Crystal & Symmetry & System & Theory & Remark & Result \\
\hline
monoclinic HfO2 & P21/c & vacancy of Hf next to interstitial H, net spin 0 μB at charge -1 and 1 μB at charge -2, in a metastable form at charge -2 & r2SCAN & one charge is never the lowest (negative U); from an extrapolated curve; such values missed their lab check & Franck–Condon shift d$_{FC}$ in charge state -1, from the geometry of charge state -2 2.37 eV; Franck–Condon shift d$_{FC}$ in charge state -2, from the geometry of charge state -1 4.10 eV \\
4H-SiC & P6$_3$mc & Sc dopant on a Si site paired with a native C interstitial, Si k-site, spin moment 1 μB at q = 0, 0 μB at q = -1, not the ground-state structure at q = -1 but a metastable one & HSE06 & such values missed their lab check & Franck–Condon shift d$_{FC}$ in charge state 0, from the geometry of charge state -1 0.57 eV; Huang–Rhys factor S for relaxation in charge state 0 from the geometry of charge state -1 9.3; accepting-mode phonon energy ħΩ for charge state 0, along the 0/-1 configuration coordinate 57 meV; Franck–Condon shift d$_{FC}$ in charge state -1, from the geometry of charge state 0 0.57 eV; Huang–Rhys factor S for relaxation in charge state -1 from the geometry of charge state 0 8.8; accepting-mode phonon energy ħΩ for charge state -1, along the 0/-1 configuration coordinate 59 meV \\
wurtzite GaN & P63mc & Zn on Ga's site next to a vacancy of N, net spin 0 μB at charge +2 and 1 μB at charge +1 & HSE06 & one charge is never the lowest (negative U); such values missed their lab check & Franck–Condon shift d$_{FC}$ in charge state +2, from the geometry of charge state +1 0.89 eV; Huang–Rhys factor S for relaxation in charge state +2 from the geometry of charge state +1 39; accepting-mode phonon energy ħΩ for charge state +2, along the +2/+1 configuration coordinate 20 meV; Franck–Condon shift d$_{FC}$ in charge state +1, from the geometry of charge state +2 0.98 eV; Huang–Rhys factor S for relaxation in charge state +1 from the geometry of charge state +2 40; accepting-mode phonon energy ħΩ for charge state +1, along the +2/+1 configuration coordinate 22 meV \\
ordered Hf$_{0.5}$Zr$_{0.5}$O$_2$ & Pc & Sc dopant on a Hf site, spin state with total moment 2 μB for defect charge +1 and 1 μB for defect charge 0 & DD-r²SCAN & the same atoms are lower as another defect; from an extrapolated curve; such values missed their lab check & Franck–Condon shift d$_{FC}$ in charge state +1, from the geometry of charge state 0 1.19 eV; Huang–Rhys factor S for relaxation in charge state +1 from the geometry of charge state 0 30 \\